Simulation summary

amorphous In-Ga oxide (In:Ga = 1:1), O atom (neighbours Ga at 1.88 Å (which has 4 O), In at 2.05 Å (4 O), In at 2.13 Å (5 O)), defect-free, quenched sample 7, 1 eV broadening, energy scale calibrated to ZnO's measured peak | r2SCAN with half a core hole (remark: not checked against measurements; a learned potential made the glass) | O K-edge XANES peak height (absolute cross section, peak 1 of 2) 1.12 Mb | oxygen K-edge photoabsorption cross section at peak 2 of 2 0.94 Mb
amorphous ternary oxide containing indium and zinc in a mole ratio of 1 to 3, O atom (of a hydroxyl; neighbours Zn at 1.94 Å (which has 4 O), In at 2.06 Å (6 O); H at 0.999 Å; 1.0 Å from the defect) at interstitial H (charge +1; as a hydroxyl; nearest metals Zn at 2.3 Å, Zn at 2.5 Å, In at 2.6 Å, In at 2.9 Å and Zn at 2.9 Å), 1 eV broadening, energy scale calibrated to ZnO's measured peak | LAK with a full core hole on r2SCAN geometries (remark: not checked against measurements; a learned potential made the glass; includes a lasting rearrangement of the glass) | O K-edge XANES peak height (absolute cross section, peak 1 of 2) 0.95 Mb | oxygen K-edge photoabsorption cross section at peak 2 of 2 1.24 Mb
amorphous oxide with a metal composition of In:Ga:Zn = 2:1:3, O atom (neighbours Zn at 2.06 Å (which has 4 O), Zn at 2.13 Å (5 O), In at 2.14 Å (5 O), In at 2.16 Å (6 O)), defect-free, quenched sample 4, 1 eV broadening, energy scale calibrated to ZnO's measured peak | r2SCAN with a full core hole (remark: not checked against measurements; a learned potential made the glass) | O K-edge XANES peak height (absolute cross section, peak 1 of 3) 0.98 Mb | oxygen K-edge photoabsorption cross section at peak 2 of 3 0.66 Mb | O K-edge absorption cross section at the 3rd of 3 peaks 0.48 Mb
amorphous ternary oxide containing indium and zinc in a mole ratio of 2 to 1, O atom (neighbours In at 2.09 Å (which has 5 O), In at 2.13 Å (6 O), In at 2.22 Å (6 O), In at 2.23 Å (6 O)), defect-free, quenched sample 2, 1 eV broadening, energy scale calibrated to ZnO's measured peak | r2SCAN with a full core hole (remark: not checked against measurements; a learned potential made the glass) | O K-edge XANES peak height (absolute cross section, peak 1 of 2) 1.35 Mb | oxygen K-edge photoabsorption cross section at peak 2 of 2 0.82 Mb
amorphous ternary oxide containing indium and gallium in a mole ratio of 1 to 5, O atom (neighbours Ga at 1.86 Å (which has 4 O), Ga at 1.99 Å (4 O), In at 2.09 Å (6 O)), defect-free, quenched sample 3, 1 eV broadening, energy scale calibrated to ZnO's measured peak | LAK with a full core hole on r2SCAN geometries (remark: not checked against measurements; a learned potential made the glass) | O K-edge XANES peak height (absolute cross section, peak 1 of 3) 0.99 Mb | oxygen K-edge photoabsorption cross section at peak 2 of 3 0.75 Mb | O K-edge absorption cross section at the 3rd of 3 peaks 0.67 Mb
amorphous ternary oxide containing indium and gallium in a mole ratio of 2 to 1, O atom (neighbours Ga at 1.83 Å (which has 5 O), In at 2.03 Å (5 O), In at 2.14 Å (5 O)), defect-free, quenched sample 4, 1 eV broadening, energy scale calibrated to ZnO's measured peak | LAK with a full core hole on r2SCAN geometries (remark: not checked against measurements; a learned potential made the glass) | O K-edge XANES peak height (absolute cross section, peak 1 of 4) 0.82 Mb | oxygen K-edge photoabsorption cross section at peak 2 of 4 0.90 Mb | O K-edge absorption cross section at the 3rd of 4 peaks 0.72 Mb | photoabsorption cross-section σ at O K-edge peak 4 of 4 0.35 Mb
amorphous ternary oxide containing indium and zinc in a mole ratio of 5 to 1, O atom (of a hydroxyl; neighbours Zn at 2.01 Å (which has 4 O), In at 2.17 Å (5 O); H at 0.968 Å; 0.97 Å from the defect) at interstitial H (charge +1; as a hydroxyl; nearest metals Zn at 2.4 Å, In at 2.7 Å, In at 2.8 Å, In at 3.0 Å and In at 3.5 Å), 1 eV broadening, energy scale calibrated to ZnO's measured peak | LAK with a full core hole on r2SCAN geometries (remark: not checked against measurements; a learned potential made the glass) | O K-edge XANES peak height (absolute cross section, peak 1 of 2) 1.36 Mb | oxygen K-edge photoabsorption cross section at peak 2 of 2 0.43 Mb
amorphous ternary oxide containing gallium and zinc in a mole ratio of 1 to 5, O atom (neighbours Zn at 1.77 Å (which has 2 O), Zn at 1.91 Å (4 O), Zn at 1.92 Å (4 O); 3.07 Å from the defect) at an O vacancy (charge +2; the missing O was bonded to 1 Ga and 2 Zn; nearest metals Ga at 1.8 Å, Zn at 2.1 Å, Zn at 2.5 Å, Zn at 3.2 Å and Zn at 3.6 Å), 1 eV broadening, energy scale calibrated to ZnO's measured peak | r2SCAN with a full core hole (remark: not checked against measurements; a learned potential made the glass) | O K-edge XANES peak height (absolute cross section, peak 1 of 4) 0.79 Mb | oxygen K-edge photoabsorption cross section at peak 2 of 4 0.80 Mb | O K-edge absorption cross section at the 3rd of 4 peaks 0.54 Mb | photoabsorption cross-section σ at O K-edge peak 4 of 4 0.52 Mb
a-In2O3, O atom (neighbours In at 2.08 Å (which has 4 O), In at 2.11 Å (5 O), In at 2.17 Å (6 O)), defect-free, quenched sample 7, 1 eV broadening, energy scale calibrated to ZnO's measured peak | r2SCAN with a full core hole (remark: not checked against measurements; a learned potential made the glass) | O K-edge XANES peak height (absolute cross section, peak 1 of 3) 0.83 Mb | oxygen K-edge photoabsorption cross section at peak 2 of 3 0.85 Mb | O K-edge absorption cross section at the 3rd of 3 peaks 0.32 Mb
amorphous Ga-Zn oxide (Ga:Zn = 5:1), O atom (neighbours Ga at 1.84 Å (which has 4 O), Ga at 1.85 Å (4 O), Ga at 2.02 Å (4 O)), defect-free, quenched sample 5, 1 eV broadening, energy scale calibrated to ZnO's measured peak | r2SCAN with a full core hole (remark: not checked against measurements; a learned potential made the glass) | O K-edge XANES peak height (absolute cross section, peak 1 of 3) 1.13 Mb | oxygen K-edge photoabsorption cross section at peak 2 of 3 1.12 Mb | O K-edge absorption cross section at the 3rd of 3 peaks 0.36 Mb
amorphous oxide with a metal composition of In:Ga:Zn = 4:1:1, O atom (neighbours Ga at 1.84 Å (which has 5 O), In at 2.09 Å (5 O), In at 2.17 Å (6 O)), defect-free, quenched sample 6, 1 eV broadening, energy scale calibrated to ZnO's measured peak | r2SCAN with half a core hole (remark: not checked against measurements; a learned potential made the glass) | O K-edge XANES peak height (absolute cross section, peak 1 of 2) 1.24 Mb | oxygen K-edge photoabsorption cross section at peak 2 of 2 0.93 Mb
amorphous ternary oxide containing indium and zinc in a mole ratio of 1 to 2, O atom (neighbours Zn at 1.92 Å (which has 4 O), Zn at 1.94 Å (4 O), In at 2.09 Å (5 O), Zn at 2.10 Å (5 O)), defect-free, quenched sample 4, 1 eV broadening, energy scale calibrated to ZnO's measured peak | LAK with a full core hole on r2SCAN geometries (remark: not checked against measurements; a learned potential made the glass) | O K-edge XANES peak height (absolute cross section, peak 1 of 3) 1.13 Mb | oxygen K-edge photoabsorption cross section at peak 2 of 3 0.65 Mb | O K-edge absorption cross section at the 3rd of 3 peaks 0.39 Mb
amorphous oxide with a metal composition of In:Ga:Zn = 1:3:6, O atom (neighbours Ga at 1.83 Å (which has 4 O), Ga at 1.84 Å (4 O), Zn at 1.99 Å (4 O)), defect-free, quenched sample 7, 1 eV broadening, energy scale calibrated to ZnO's measured peak | LAK with a full core hole on r2SCAN geometries (remark: not checked against measurements; a learned potential made the glass) | O K-edge XANES peak height (absolute cross section, peak 1 of 2) 1.28 Mb | oxygen K-edge photoabsorption cross section at peak 2 of 2 0.87 Mb
underdense amorphous InGaZnO4 of density 5.24 g/cm³, O atom (of a hydroxyl; neighbours Ga at 1.96 Å (which has 4 O), Zn at 2.04 Å (5 O), In at 2.52 Å (6 O); H at 0.984 Å; 0.98 Å from the defect) at interstitial H (charge +1; as a hydroxyl; nearest metals Ga at 2.4 Å, Zn at 2.5 Å, In at 2.9 Å, Zn at 2.9 Å and Zn at 3.0 Å), 1 eV broadening, energy scale calibrated to ZnO's measured peak | LAK with a full core hole on r2SCAN geometries (remark: not checked against measurements; a learned potential made the glass; includes a lasting rearrangement of the glass) | absorption cross-section at the only O K-edge peak 1.67 Mb
amorphous ternary oxide containing gallium and zinc in a mole ratio of 1 to 1, O atom (neighbours Ga at 1.81 Å (which has 4 O), Ga at 1.93 Å (5 O), Zn at 1.94 Å (4 O)), defect-free, quenched sample 2, 1 eV broadening, energy scale calibrated to ZnO's measured peak | r2SCAN with half a core hole (remark: not checked against measurements; a learned potential made the glass) | O K-edge XANES peak height (absolute cross section, peak 1 of 3) 0.99 Mb | oxygen K-edge photoabsorption cross section at peak 2 of 3 0.98 Mb | O K-edge absorption cross section at the 3rd of 3 peaks 0.91 Mb
amorphous oxide with a metal composition of In:Ga:Zn = 3:2:1, O atom (neighbours Ga at 1.83 Å (which has 4 O), Zn at 1.94 Å (4 O), In at 2.35 Å (6 O), In at 2.50 Å (6 O); 2.53 Å from the defect) at an O vacancy (charge +2; the missing O was bonded to 2 In and 1 Ga; nearest metals Ga at 2.3 Å, In at 2.5 Å, In at 2.6 Å, Zn at 2.9 Å and In at 3.1 Å), 1 eV broadening, energy scale calibrated to ZnO's measured peak | r2SCAN with a full core hole (remark: not checked against measurements; a learned potential made the glass) | O K-edge XANES peak height (absolute cross section, peak 1 of 2) 1.14 Mb | oxygen K-edge photoabsorption cross section at peak 2 of 2 0.45 Mb
amorphous ternary oxide containing gallium and zinc in a mole ratio of 2 to 1, O atom (neighbours Ga at 1.82 Å (which has 4 O), Ga at 1.83 Å (4 O), Zn at 2.02 Å (4 O); 2.28 Å from the defect) at an O vacancy (charge +2; the missing O was bonded to 3 Ga; nearest metals Ga at 2.3 Å, Ga at 2.4 Å, Ga at 2.7 Å, Zn at 2.9 Å and Ga at 3.1 Å), 1 eV broadening, energy scale calibrated to ZnO's measured peak | r2SCAN with a full core hole (remark: not checked against measurements; a learned potential made the glass; includes a lasting rearrangement of the glass) | O K-edge XANES peak height (absolute cross section, peak 1 of 4) 1.21 Mb | oxygen K-edge photoabsorption cross section at peak 2 of 4 0.66 Mb | O K-edge absorption cross section at the 3rd of 4 peaks 0.49 Mb | photoabsorption cross-section σ at O K-edge peak 4 of 4 0.42 Mb
amorphous oxide with a metal composition of In:Ga:Zn = 2:1:2, O atom (neighbours Zn at 1.90 Å (which has 4 O), In at 2.04 Å (6 O), In at 2.08 Å (5 O)), defect-free, quenched sample 5, 1 eV broadening, energy scale calibrated to ZnO's measured peak | r2SCAN with half a core hole (remark: not checked against measurements; a learned potential made the glass) | O K-edge XANES peak height (absolute cross section, peak 1 of 4) 1.00 Mb | oxygen K-edge photoabsorption cross section at peak 2 of 4 0.97 Mb | O K-edge absorption cross section at the 3rd of 4 peaks 0.88 Mb | photoabsorption cross-section σ at O K-edge peak 4 of 4 0.38 Mb
amorphous ternary oxide containing indium and zinc in a mole ratio of 1 to 5, O atom (neighbours Zn at 1.91 Å (which has 3 O), Zn at 1.93 Å (4 O), Zn at 2.02 Å (4 O), Zn at 2.03 Å (4 O)), defect-free, quenched sample 4, 1 eV broadening, energy scale calibrated to ZnO's measured peak | LAK with a full core hole on r2SCAN geometries (remark: not checked against measurements; a learned potential made the glass) | O K-edge XANES peak height (absolute cross section, peak 1 of 3) 0.85 Mb | oxygen K-edge photoabsorption cross section at peak 2 of 3 0.85 Mb | O K-edge absorption cross section at the 3rd of 3 peaks 0.50 Mb